Within r²SCAN+rVV10, a Cl atom (bonded to P; one of 2 alike) of intact adsorbed PCl3 on adsorbate-free Rh (111) facet (coverage 1.01 per nm²) (remark: at best metastable, as a reacted form is lower) is found to have an interatomic distance between bonded Cl and P atoms of 2.05 Å and a vertical offset Δz from the highest non-H atom of the pre-adsorption surface of 3.4 Å.